1. Sr$_3$Al$_3$Si$_2$SbO$_{14}$ (P321, #150), under biaxial strain of -1.5% in the (0001) plane: r2SCAN calculated band gap E$_g$ 4.97 eV